Simulation summary

Calculations on Hf incorporated on the Si sublattice next to C incorporated on the Si sublattice in β-silicon nitride in P63/m (charge 0, C1 but nearly Cs symmetry) with r2SCAN meta-GGA yield a length of the shortest C–N bond at the defect center of 1.347 Å and a total spin moment m_spin of 0 Bohr magnetons.